Relaxed structures from a DFT study of these cases:
- a Si vacancy with added H near the interface of SiO2 on Si0.75Ge0.25(001) strained to Si
- a Si vacancy near the interface of SiO2 on Si0.75Ge0.25(001) strained to Si

They can include metastable forms and reference structures, such as a clean host or a free molecule. Learned potentials proposed many of the starting structures, and made any amorphous part.

A periodic cell (Ge20H7O69Si112, charge -1), relaxed in r2SCAN:
208
Lattice="10.8886 0 0 0 10.8886 0 0.5327 0.1803 30.2467" pbc="T T T"
O 2.868 8.227 0.112
O 8.382 2.749 0.233
Si 1.705 7.138 0.564
Si 3.985 9.351 0.605
Si 1.333 1.325 0.695
Si 4.471 4.14 0.652
Si 9.211 9.13 0.742
Si 7.31 1.602 0.753
Si 9.491 3.816 0.838
Si 7.523 7.407 0.75
Si 2.87 5.452 1.817
Si 2.886 0.076 1.943
Si 5.645 8.244 1.911
Si 8.395 5.565 1.971
Si 0.171 8.241 1.951
Si 5.762 2.807 2.057
Si 8.365 10.89 2.07
Si 0.111 2.651 2.166
Si 4.276 6.811 3.226
Si 4.288 1.435 3.301
Si 1.576 4.111 3.296
Si 1.548 9.588 3.323
Si 7.082 4.189 3.393
Si 9.79 6.848 3.366
Si 6.927 9.592 3.377
Si 9.686 1.313 3.499
Si 2.958 8.211 4.626
Si 2.965 2.806 4.679
Ge 0.24 5.457 4.745
Ge 5.619 5.499 4.717
Si 8.387 8.244 4.679
Ge 5.595 0.066 4.763
Si 8.4 2.797 4.765
Ge 0.21 10.864 4.81
Ge 1.609 1.441 6.106
Si 4.292 4.119 6.125
Si 9.756 4.11 6.149
Ge 1.651 6.868 6.118
Ge 7.04 6.898 6.104
Si 4.245 9.539 6.105
Ge 7.023 1.449 6.155
Si 9.709 9.527 6.167
Si 8.399 0.052 7.526
Si 0.235 2.782 7.51
Si 5.654 2.811 7.524
Si 3.011 5.491 7.532
Si 8.404 5.498 7.475
Si 0.219 8.192 7.495
Si 5.647 8.247 7.49
Si 2.939 10.924 7.479
Si 4.28 1.425 8.82
Si 1.632 4.11 8.847
Si 9.754 6.842 8.849
Si 1.595 9.551 8.83
Si 9.748 1.451 8.877
Si 7.057 4.166 8.856
Si 4.371 6.872 8.908
Si 7.021 9.577 8.857
Ge 5.635 0.083 10.211
Si 2.999 2.786 10.229
Si 8.431 2.875 10.24
Ge 0.252 5.458 10.208
Si 2.985 8.242 10.216
Si 8.387 8.204 10.193
Ge 0.203 10.894 10.204
Ge 5.771 5.512 10.341
Ge 1.657 1.355 11.576
Ge 6.976 1.565 11.583
Ge 1.591 6.899 11.61
Si 9.701 9.535 11.564
Si 4.339 9.568 11.62
Si 4.325 4.14 11.657
Si 9.806 4.165 11.687
Ge 7.276 6.83 11.829
Si 8.29 10.957 12.809
Si 0.267 2.714 12.906
Si 10.812 7.982 12.935
Si 2.979 5.5 12.999
Si 5.72 8.23 12.986
Si 2.966 10.87 13.009
Si 5.697 2.914 13.119
Si 8.927 5.62 13.36
Si 9.646 1.397 14.126
Si 1.439 9.405 14.097
Si 1.577 4.082 14.27
Si 4.334 6.928 14.35
Si 7.03 9.652 14.303
Si 4.287 1.447 14.381
Si 7.179 4.264 14.513
Si 10.705 10.56 15.258
Si 9.01 8.943 15.375
Ge 10.778 5.269 15.473
H 9.361 7.498 15.478
Si 2.715 8.135 15.572
Si 8.325 2.545 15.705
Si 2.981 2.869 15.755
Ge 5.524 10.862 15.797
Ge 5.807 5.804 15.906
O 11.106 0.216 16.763
Si 1.524 6.532 16.845
O 2.138 2.026 16.912
Si 10.077 3.473 16.904
Si 4.049 4.596 17.012
Si 3.849 9.577 16.99
Si 7.112 1.089 17.155
Si 0.61 1.677 17.369
O 2.725 5.524 17.401
Si 8.387 9.19 17.545
H 2.943 10.582 17.605
Ge 6.8 7.322 17.769
O 7.94 10.745 17.883
O 0.795 7.185 18.163
O 6.539 2.072 18.328
H 9.667 3.926 18.252
O 4.75 4.051 18.396
O 9.574 8.808 18.619
Si 5.031 8.534 18.695
O 0.517 1.439 18.963
Si 6.075 3.421 19.084
Si 10.439 7.528 19.132
O 7.325 4.459 19.18
O 9.473 6.218 19.217
Si 7.864 5.981 19.451
O 5.632 9.826 19.54
O 4.3 7.593 19.832
Si 10.894 1.164 20.447
O 5.645 3.034 20.584
O 11.024 7.986 20.581
O 9.275 1.015 20.657
O 0.65 10.636 20.94
O 7.73 6.298 21.056
Si 5.508 10.325 21.07
O 4.541 0.711 21.221
O 0.48 2.437 21.305
O 3.103 2.867 21.335
Si 4.369 7.62 21.448
Si 4.586 2.292 21.538
Si 10.889 9.28 21.549
O 6.979 10.752 21.574
O 1.465 4.848 21.838
O 9.308 9.562 21.83
Si 8.547 10.995 21.797
O 2.882 7.209 21.923
O 4.848 9.103 21.924
Si 1.676 3.229 22.018
O 5.401 6.562 22.104
Si 6.907 6.08 22.424
Si 2.229 5.968 22.718
O 6.943 4.514 22.855
O 5.135 2.537 23.046
O 0.75 8.991 22.95
O 8.734 0.851 23.222
O 3.45 5.174 23.427
O 1.59 2.744 23.554
O 7.497 6.949 23.668
Si 6.194 3.466 23.838
O 1.259 6.567 23.862
H 2.111 3.195 24.226
Si 0.562 7.989 24.197
O 9.886 7.724 24.393
O 7.228 2.508 24.62
Si 8.13 1.165 24.678
O 5.392 4.344 24.942
Si 3.968 5.093 24.943
Si 8.482 7.19 24.929
O 7.231 10.773 25.148
O 1.188 8.617 25.534
O 2.822 4.182 25.64
O 4.101 6.574 25.558
O 9.375 1.453 25.675
O 8.7 5.785 25.721
H 2.785 10.539 25.935
O 7.92 8.325 25.951
O 5.422 8.878 25.986
Si 6.892 9.559 26.172
O 0.775 2.716 26.455
Si 2.089 9.433 26.601
Si 4.535 7.686 26.654
Si 10.153 2.243 26.849
Si 2.061 3.57 26.921
O 9.327 3.603 27.192
Si 8.967 5.187 27.202
O 3.192 8.392 27.223
O 3.128 2.612 27.662
O 5.267 4.207 27.667
O 6.973 10.216 27.656
O 5.391 6.883 27.786
O 1.126 10.036 27.752
O 5.433 1.499 27.948
O 1.679 4.824 27.85
O 10.201 6.025 27.876
O 7.605 5.393 28.042
O 10.302 1.192 28.077
Si 4.604 2.847 28.276
Si 6.027 5.492 28.336
Si 6.201 0.282 28.712
Si 0.597 5.582 28.775
Si 11.043 10.813 28.782
O 9.974 9.761 29.402
O 1.38 6.807 29.486
O 5.132 10.249 29.507
H 7.797 7.34 29.559
O 7.265 0.982 29.696
O 10.943 4.511 29.84
O 4.51 3.124 29.868
O 5.808 5.406 29.943
H 2.404 2.468 29.981
O 0.988 0.43 30.065

A periodic cell (Ge20H7O69Si112, charge -1), relaxed in r2SCAN:
208
Lattice="10.8886 0 0 0 10.8886 0 0.5327 0.1803 30.2467" pbc="T T T"
O 2.809 8.214 0.151
O 8.32 2.729 0.251
Si 4.402 4.129 0.639
Si 1.652 7.116 0.599
Si 3.933 9.334 0.635
Si 1.28 1.301 0.713
Si 7.245 1.581 0.766
Si 9.435 3.799 0.846
Si 7.451 7.4 0.771
Si 9.143 9.124 0.757
Si 2.81 5.43 1.849
Si 2.822 0.059 1.976
Si 8.321 5.548 1.982
Si 0.094 8.219 1.974
Si 5.576 8.224 1.953
Si 5.679 2.787 2.059
Si 8.286 10.87 2.103
Si 0.04 2.623 2.184
Si 4.209 1.426 3.337
Si 1.497 4.09 3.328
Si 4.197 6.795 3.268
Si 6.995 4.173 3.405
Si 9.697 6.835 3.398
Si 1.464 9.573 3.351
Si 6.845 9.576 3.421
Si 9.604 1.3 3.531
Si 2.873 2.785 4.728
Si 2.862 8.192 4.663
Si 8.29 8.222 4.734
Ge 5.505 0.05 4.807
Si 8.307 2.784 4.793
Ge 0.141 5.435 4.777
Ge 5.531 5.47 4.754
Ge 0.118 10.842 4.851
Si 4.144 9.522 6.15
Ge 1.512 1.416 6.163
Ge 6.923 1.449 6.195
Si 4.191 4.107 6.175
Si 9.659 4.085 6.197
Ge 1.534 6.861 6.154
Ge 6.938 6.863 6.161
Si 9.596 9.524 6.22
Si 8.298 5.454 7.541
Si 5.532 8.221 7.54
Si 10.986 8.183 7.545
Si 2.838 10.897 7.547
Si 8.288 0.066 7.587
Si 11.012 2.748 7.576
Si 5.548 2.794 7.581
Si 2.878 5.473 7.568
Si 4.18 1.407 8.889
Si 1.524 4.078 8.906
Si 6.955 4.117 8.945
Si 9.642 6.816 8.9
Si 4.213 6.858 8.947
Si 1.455 9.549 8.898
Si 6.898 9.577 8.893
Si 9.629 1.448 8.983
Si 8.265 8.206 10.21
Si 2.883 2.751 10.307
Ge 11.012 5.411 10.267
Ge 5.59 5.472 10.348
Si 2.819 8.222 10.278
Ge 5.52 10.947 10.294
Ge 10.974 10.889 10.321
Si 8.328 2.865 10.404
Si 9.608 9.445 11.649
Ge 1.496 1.407 11.714
Ge 6.911 1.442 11.73
Si 4.23 4.079 11.731
Ge 1.486 6.814 11.682
Si 4.102 9.613 11.668
Ge 7.005 6.887 11.75
Si 9.656 4.273 11.852
Si 10.668 7.825 13.008
Si 5.485 8.269 12.955
Si 8.233 10.798 12.99
Si 11.029 2.802 13.084
Si 2.874 5.425 13.083
Si 5.601 2.834 13.197
Si 2.756 10.854 13.155
Si 8.599 5.965 13.358
Si 9.594 1.319 14.239
Si 1.271 9.221 14.25
Si 4.235 6.896 14.357
Si 6.854 9.473 14.398
Si 4.176 1.413 14.521
Si 1.5 4.132 14.505
Si 7.132 4.264 14.474
Si 8.038 7.625 15.395
Si 10.924 10.737 15.478
Si 8.409 2.673 15.735
Si 2.722 8.078 15.713
Ge 10.932 5.561 15.806
Ge 5.771 5.744 15.809
Si 3.032 2.962 15.93
H 9.259 8.589 15.926
Ge 5.545 10.879 15.876
O 1.119 0.776 16.277
Si 10.179 3.607 16.978
Si 7.297 1.099 17.087
Si 4.247 4.561 17.072
Si 1.808 6.417 17.147
Si 3.919 9.559 17.051
Si 9.531 9.749 17.064
Si 0.845 1.932 17.395
O 2.365 2.523 17.429
Ge 6.974 7.187 17.511
O 8.297 10.703 17.506
O 3.106 5.557 17.716
H 3.041 10.478 17.829
O 5.108 3.878 18.28
O 9.976 8.823 18.311
H 9.753 3.832 18.38
O 6.886 1.897 18.465
O 1.161 7.129 18.492
Si 5.332 8.549 18.577
O 0.332 1.122 18.723
Si 6.389 3.317 19.073
O 7.604 4.398 19.136
Si 10.657 7.579 19.142
O 9.614 6.335 19.209
Si 8.025 5.963 19.354
O 5.898 9.858 19.428
O 4.762 7.528 19.75
Si 10.937 1.219 20.305
O 5.885 3.059 20.578
O 11.004 8.139 20.623
O 9.345 1.179 20.684
O 0.701 2.591 20.826
O 7.739 6.286 20.944
Si 5.627 10.408 20.926
O 4.622 0.78 21.018
O 0.7 10.768 20.964
O 3.284 3.004 21.19
Si 4.726 2.342 21.432
Si 4.57 7.667 21.351
O 7.032 10.912 21.528
O 1.589 4.969 21.602
Si 10.914 9.431 21.584
Si 1.796 3.348 21.732
O 3.042 7.274 21.718
Si 8.588 0.268 21.804
O 4.949 9.193 21.772
O 9.338 9.722 21.848
O 5.519 6.665 22.187
Si 7.017 6.1 22.382
Si 2.326 6.073 22.528
O 6.989 4.546 22.861
O 5.198 2.536 22.975
O 0.765 9.146 22.985
O 8.721 0.985 23.243
O 1.535 2.807 23.234
O 3.463 5.245 23.332
O 1.326 6.681 23.639
O 7.71 6.96 23.575
Si 6.193 3.5 23.817
H 1.976 3.224 23.981
Si 0.655 8.053 24.163
O 10.013 7.742 24.492
Si 8.088 1.214 24.703
O 7.189 2.559 24.673
O 5.33 4.363 24.884
Si 3.913 5.127 24.868
Si 8.569 7.216 24.921
O 7.197 10.8 25.13
O 2.739 4.224 25.539
O 4.045 6.586 25.54
O 1.362 8.613 25.487
O 9.325 1.453 25.719
O 8.707 5.813 25.738
O 7.937 8.362 25.89
O 5.426 8.848 25.943
Si 6.878 9.566 26.141
H 2.81 10.603 26.072
O 0.752 2.709 26.381
Si 4.534 7.673 26.639
Si 2.128 9.439 26.647
Si 2.028 3.587 26.842
Si 10.148 2.247 26.855
O 9.343 3.617 27.206
Si 8.961 5.198 27.215
O 3.235 8.407 27.274
O 3.112 2.637 27.57
O 5.285 4.17 27.646
O 6.921 10.203 27.638
O 5.395 6.849 27.747
O 1.623 4.801 27.818
O 1.068 9.958 27.757
O 10.179 6.041 27.906
O 5.365 1.463 27.966
O 10.337 1.197 28.08
O 7.598 5.378 28.058
Si 4.564 2.839 28.249
Si 6.014 5.464 28.327
Si 6.153 0.252 28.718
Si 0.571 5.555 28.786
Si 11.02 10.785 28.789
O 9.915 9.776 29.421
O 1.37 6.762 29.505
O 5.104 10.213 29.534
H 7.701 7.345 29.581
O 7.221 0.961 29.694
O 4.421 3.138 29.835
O 10.898 4.484 29.847
O 5.753 5.388 29.93
H 2.341 2.451 29.996
O 0.985 0.377 30.067

A periodic cell (Ge20H7O69Si112, charge -1), relaxed in r2SCAN:
208
Lattice="10.8886 0 0 0 10.8886 0 0.5327 0.1803 30.2467" pbc="T T T"
O 2.847 8.192 0.14
O 8.361 2.709 0.247
Si 4.442 4.114 0.641
Si 1.687 7.097 0.588
Si 3.966 9.315 0.629
Si 1.316 1.284 0.71
Si 7.283 1.565 0.763
Si 9.476 3.779 0.84
Si 7.494 7.377 0.764
Si 9.181 9.104 0.75
Si 2.849 5.414 1.841
Si 5.618 8.205 1.94
Si 2.859 0.037 1.97
Si 8.368 5.528 1.977
Si 0.136 8.201 1.964
Si 5.723 2.772 2.058
Si 8.328 10.851 2.094
Si 0.083 2.608 2.179
Si 4.254 1.403 3.326
Si 1.545 4.069 3.319
Si 4.244 6.774 3.256
Si 1.507 9.548 3.345
Si 7.045 4.152 3.4
Si 9.749 6.812 3.389
Si 6.891 9.553 3.41
Si 9.651 1.278 3.52
Si 2.923 2.763 4.715
Ge 5.582 5.452 4.742
Si 2.912 8.169 4.653
Si 8.34 8.198 4.718
Ge 5.553 0.028 4.795
Si 8.357 2.76 4.783
Ge 0.196 5.413 4.769
Ge 0.164 10.82 4.84
Ge 1.562 1.392 6.145
Ge 1.601 6.828 6.147
Ge 6.99 6.846 6.148
Si 4.193 9.5 6.136
Ge 6.978 1.421 6.184
Si 4.251 4.079 6.159
Si 9.71 4.063 6.181
Si 9.65 9.49 6.205
Si 8.351 5.434 7.522
Si 0.159 8.147 7.527
Si 5.583 8.202 7.525
Si 2.889 10.875 7.529
Si 0.179 2.726 7.553
Si 5.605 2.768 7.569
Si 2.958 5.447 7.562
Si 8.338 10.912 7.569
Si 4.231 1.382 8.872
Si 9.688 1.407 8.943
Si 1.589 4.053 8.877
Si 7.008 4.102 8.925
Si 4.299 6.831 8.949
Si 9.695 6.793 8.883
Si 1.521 9.507 8.874
Si 6.939 9.552 8.889
Ge 0.192 5.385 10.229
Si 8.311 8.177 10.193
Si 2.946 2.734 10.285
Si 8.368 2.803 10.345
Si 2.892 8.191 10.263
Ge 5.558 10.923 10.29
Ge 11.035 10.851 10.277
Ge 5.704 5.472 10.374
Si 9.624 9.464 11.607
Ge 1.59 1.326 11.657
Ge 6.937 1.446 11.71
Si 4.287 4.082 11.705
Ge 1.527 6.802 11.652
Si 4.196 9.543 11.681
Si 9.767 4.126 11.757
Ge 7.199 6.827 11.822
Si 10.693 7.849 12.929
Si 11.1 2.665 13.018
Si 2.911 5.413 13.049
Si 5.607 8.203 12.974
Si 8.254 10.817 12.97
Si 2.814 10.806 13.138
Si 5.651 2.861 13.187
Si 8.939 5.732 13.318
Si 9.606 1.301 14.245
Si 1.213 9.281 14.222
Si 4.258 6.893 14.333
Si 1.549 4.023 14.394
Si 6.848 9.562 14.407
Si 4.206 1.419 14.505
Si 7.195 4.312 14.462
H 9.106 7.447 15.4
Ge 10.815 5.344 15.537
Si 2.715 8.143 15.601
Si 10.833 10.704 15.569
Si 8.378 2.681 15.696
Ge 5.757 5.738 15.812
Si 3.039 2.931 15.907
Ge 5.539 10.918 15.902
Si 8.099 8.371 15.975
O 1.082 0.776 16.271
Si 1.626 6.529 16.906
Si 10.143 3.557 16.963
Si 4.132 4.623 17.024
Si 3.851 9.601 17.031
Si 7.238 1.232 17.127
Si 9.329 9.867 17.173
Si 0.843 1.915 17.405
O 2.36 2.512 17.402
O 2.85 5.569 17.469
Ge 6.786 7.197 17.538
O 8.35 0.181 17.743
H 2.94 10.539 17.739
O 0.953 7.2 18.241
H 9.716 3.96 18.324
O 6.64 2.103 18.374
O 4.898 4.126 18.387
O 9.931 9.057 18.48
Si 5.184 8.555 18.599
O 0.383 1.146 18.763
Si 6.212 3.491 19.075
O 7.479 4.514 19.128
O 9.504 6.465 19.15
Si 10.573 7.694 19.095
Si 7.932 6.072 19.357
O 5.822 9.84 19.435
O 4.59 7.555 19.775
Si 10.936 1.19 20.333
O 5.782 3.157 20.588
O 11.085 8.1 20.586
O 9.341 1.115 20.682
O 0.639 2.572 20.906
Si 5.608 10.392 20.941
O 4.652 0.797 21.031
O 7.712 6.359 20.963
O 0.719 10.744 20.983
O 3.221 2.947 21.267
Si 4.495 7.678 21.386
Si 4.696 2.355 21.459
O 7.044 10.826 21.523
Si 10.952 9.38 21.567
O 1.56 4.946 21.654
Si 8.601 0.186 21.796
Si 1.742 3.322 21.803
O 2.986 7.274 21.802
O 4.9 9.2 21.799
O 9.367 9.647 21.827
O 5.476 6.669 22.179
Si 6.981 6.127 22.389
Si 2.3 6.04 22.586
O 6.984 4.564 22.843
O 5.213 2.533 22.989
O 0.795 9.082 22.972
O 8.738 0.9 23.238
O 1.475 2.81 23.313
O 3.466 5.213 23.352
O 7.652 6.974 23.604
O 1.309 6.624 23.719
Si 6.222 3.501 23.807
H 1.954 3.211 24.045
Si 0.643 8.024 24.175
O 9.986 7.745 24.458
O 7.243 2.556 24.628
Si 8.112 1.191 24.688
O 5.368 4.356 24.89
Si 3.942 5.102 24.881
Si 8.556 7.215 24.923
O 7.198 10.802 25.144
O 4.068 6.566 25.544
O 1.325 8.602 25.505
O 2.783 4.186 25.558
O 9.351 1.436 25.703
O 8.721 5.81 25.731
O 7.949 8.359 25.908
O 5.437 8.842 25.952
H 2.822 10.571 26.036
Si 6.888 9.561 26.149
O 0.776 2.69 26.391
Si 4.548 7.66 26.64
Si 2.134 9.424 26.637
Si 10.165 2.231 26.845
Si 2.054 3.563 26.856
O 9.36 3.604 27.187
Si 8.979 5.186 27.204
O 3.238 8.387 27.261
O 3.128 2.614 27.598
O 5.292 4.164 27.647
O 6.944 10.191 27.647
O 1.65 4.792 27.812
O 5.41 6.842 27.753
O 1.102 9.968 27.76
O 10.198 6.023 27.901
O 5.396 1.457 27.963
O 7.614 5.362 28.046
O 10.343 1.184 28.076
Si 4.588 2.825 28.256
Si 6.033 5.454 28.324
Si 6.178 0.245 28.72
Si 0.595 5.542 28.778
Si 11.039 10.781 28.787
O 9.945 9.756 29.414
O 1.394 6.749 29.499
O 5.125 10.208 29.532
H 7.753 7.316 29.575
O 7.248 0.95 29.696
O 4.463 3.118 29.843
O 10.933 4.465 29.839
O 5.787 5.375 29.929
H 2.387 2.426 29.994
O 0.995 0.377 30.07

A periodic cell (Ge20H7O69Si112, net moment 1 μB), relaxed in r2SCAN:
208
Lattice="10.8886 0 0 0 10.8886 0 0.5327 0.1803 30.2467" pbc="T T T"
O 2.876 8.222 0.119
O 8.388 2.743 0.239
Si 4.484 4.135 0.649
Si 1.713 7.133 0.566
Si 3.992 9.346 0.605
Si 1.339 1.317 0.695
Si 9.219 9.123 0.742
Si 7.317 1.596 0.754
Si 9.498 3.809 0.841
Si 7.532 7.398 0.751
Si 2.88 5.446 1.815
Si 2.893 0.07 1.945
Si 5.654 8.237 1.909
Si 8.4 5.556 1.974
Si 0.18 8.237 1.954
Si 5.77 2.801 2.058
Si 8.373 10.883 2.07
Si 0.119 2.643 2.167
Si 4.284 6.805 3.223
Si 4.296 1.429 3.299
Si 1.585 4.103 3.291
Si 1.557 9.584 3.326
Si 7.087 4.18 3.398
Si 9.799 6.839 3.362
Si 6.935 9.584 3.373
Si 9.693 1.306 3.498
Si 2.969 8.205 4.625
Si 2.971 2.799 4.675
Ge 0.251 5.449 4.74
Ge 5.62 5.491 4.717
Si 8.396 8.233 4.672
Ge 5.603 0.058 4.758
Si 8.408 2.787 4.765
Ge 0.216 10.859 4.811
Ge 1.617 1.437 6.104
Si 4.292 4.11 6.125
Si 9.766 4.104 6.142
Ge 1.664 6.858 6.113
Ge 7.048 6.889 6.096
Si 4.257 9.533 6.104
Ge 7.031 1.434 6.153
Si 9.718 9.51 6.158
Si 0.244 2.782 7.505
Si 5.659 2.8 7.515
Si 3.014 5.484 7.537
Si 8.412 5.49 7.466
Si 0.231 8.18 7.487
Si 5.663 8.239 7.487
Si 2.946 10.916 7.474
Si 8.407 10.915 7.517
Si 4.284 1.419 8.812
Si 9.755 1.432 8.847
Si 7.064 4.156 8.841
Si 9.76 6.835 8.841
Si 1.607 9.535 8.824
Si 1.623 4.117 8.857
Si 4.392 6.862 8.903
Si 7.033 9.559 8.867
Ge 5.636 0.07 10.2
Si 3.004 2.791 10.213
Si 8.424 2.836 10.201
Ge 0.22 5.452 10.229
Si 3.011 8.24 10.209
Si 8.406 8.177 10.207
Ge 0.225 10.897 10.183
Ge 5.793 5.498 10.339
Si 9.681 9.57 11.547
Ge 1.674 1.353 11.558
Ge 6.971 1.555 11.564
Si 4.333 4.135 11.642
Ge 1.638 6.857 11.591
Si 4.364 9.554 11.625
Si 9.778 4.099 11.665
Ge 7.29 6.814 11.853
Si 8.279 0.086 12.814
Si 11.102 8.258 12.835
Si 0.277 2.697 12.885
Si 3.012 5.489 13.003
Si 5.744 8.228 13.006
Si 3.034 10.929 12.992
Si 5.674 2.887 13.101
Si 8.749 5.384 13.371
Si 9.645 1.412 14.116
Si 1.582 4.076 14.232
Si 1.559 9.562 14.186
Si 7.021 9.683 14.314
Si 4.29 1.469 14.397
Si 4.346 6.931 14.354
Si 7.073 4.178 14.569
H 9.377 7.564 15.267
Si 10.702 10.605 15.282
Ge 10.774 5.303 15.357
Si 9.005 8.992 15.381
Si 2.749 8.149 15.59
Si 8.309 2.514 15.717
Si 2.954 2.879 15.756
Ge 5.509 10.873 15.812
Ge 5.782 5.805 15.93
O 11.031 0.276 16.796
Si 10.042 3.541 16.84
Si 1.498 6.557 16.811
O 2.102 2.039 16.903
Si 4.015 4.598 17.015
Si 3.857 9.582 17.029
Si 7.098 1.075 17.18
Si 0.568 1.74 17.377
O 2.673 5.519 17.363
Si 8.373 9.164 17.556
H 2.923 10.583 17.607
Ge 6.792 7.309 17.782
O 7.919 10.718 17.883
O 0.749 7.18 18.12
H 9.644 4.063 18.163
O 6.518 2.071 18.333
O 4.722 4.047 18.389
O 9.555 8.796 18.628
Si 5.039 8.534 18.729
O 0.443 1.547 18.968
Si 6.048 3.42 19.091
Si 10.424 7.518 19.136
O 7.303 4.454 19.171
O 9.46 6.208 19.228
Si 7.853 5.967 19.467
O 5.658 9.814 19.567
O 4.31 7.581 19.848
Si 10.86 1.189 20.456
O 5.613 3.041 20.585
O 11.037 7.986 20.563
O 9.244 1.029 20.671
O 0.627 10.643 20.878
O 7.71 6.29 21.059
Si 5.504 10.323 21.096
O 4.533 0.709 21.211
O 0.46 2.429 21.346
O 3.08 2.856 21.348
Si 4.565 2.288 21.548
Si 4.361 7.614 21.47
Si 10.887 9.289 21.523
O 6.966 10.753 21.615
O 9.303 9.558 21.799
Si 8.54 10.99 21.815
O 1.447 4.841 21.864
O 2.872 7.195 21.919
O 4.827 9.103 21.936
Si 1.662 3.223 22.05
O 5.398 6.566 22.128
Si 6.902 6.072 22.442
Si 2.216 5.967 22.734
O 6.935 4.504 22.855
O 0.752 9.011 22.922
O 5.128 2.527 23.048
O 8.756 0.822 23.245
O 3.439 5.173 23.439
O 1.592 2.736 23.583
O 7.51 6.941 23.672
Si 6.19 3.454 23.841
O 1.253 6.593 23.867
Si 0.563 8.022 24.184
H 2.11 3.19 24.255
O 9.886 7.764 24.385
O 7.231 2.495 24.61
Si 8.133 1.154 24.692
O 5.389 4.333 24.943
Si 8.498 7.197 24.932
Si 3.967 5.086 24.952
O 7.229 10.766 25.159
O 1.196 8.668 25.508
O 2.823 4.175 25.65
O 4.109 6.567 25.565
O 9.37 1.452 25.695
O 8.739 5.793 25.717
O 7.917 8.316 25.959
O 5.42 8.875 25.998
H 2.811 10.562 25.964
Si 6.892 9.551 26.182
O 0.777 2.711 26.467
Si 2.097 9.451 26.6
Si 4.529 7.684 26.662
Si 10.153 2.245 26.863
Si 2.062 3.565 26.932
O 9.332 3.608 27.203
Si 8.976 5.194 27.202
O 3.18 8.387 27.218
O 3.129 2.607 27.674
O 5.268 4.206 27.672
O 6.978 10.207 27.666
O 5.377 6.883 27.802
O 1.126 10.041 27.753
O 1.681 4.822 27.857
O 10.201 6.028 27.896
O 5.44 1.497 27.95
O 7.603 5.407 28.024
O 10.301 1.196 28.095
Si 4.609 2.844 28.279
Si 6.027 5.493 28.334
Si 6.205 0.278 28.713
Si 0.601 5.581 28.782
Si 11.045 10.813 28.785
O 9.979 9.757 29.407
O 1.386 6.804 29.495
O 5.134 10.25 29.512
H 7.808 7.327 29.56
O 7.267 0.975 29.703
O 4.519 3.117 29.874
O 10.954 4.509 29.854
O 5.826 5.398 29.945
H 2.413 2.462 29.985
O 0.991 0.42 30.074
